DFT results

α-cristobalite SiO2(101) with 4.9 single silanols per nm², etch step (*O)3Ti(OH) + HCl(g) → (*O)3TiCl + H2O(g) (HCl replacing OH; Ti in place of the reacting Si atom), 1.63 nm² cell | HSE06-D3(BJ)//r2SCAN+rVV10 with a CCSD(T) cluster correction (remark: r2SCAN+rVV10 missed its lab check on barriers; a higher saddle may lie on the way; the saddle covers only a later part of the step) | forward barrier from the starting geometry of the path 0.30 eV | TS energy relative to isolated reactants -0.59 eV | overall reaction barrier, taken as the greatest climb from any state to a later one on the energy profile including desorption 0.61 eV